1. ordered CoGa0.8Al0.2 in No. 123, (101) slab, 5.6 Å thick film: GGA-PBEsol magnetization M 0.27 μ_B/atom
2. Ca2SCl2 in No. 166, two-dimensional crystal, 1L: r2SCAN+D3(BJ) conduction band minimum below the vacuum level 3.20 eV
3. intermetallic Pd6InSn in No. 187: GGA-PBEsol density of states within about 0.4 eV of the Fermi energy 0.546 states/eV per atom
4. LaYBi in P4/nmm: GGA-PBEsol cell volume per atom 31.4 A^3/atom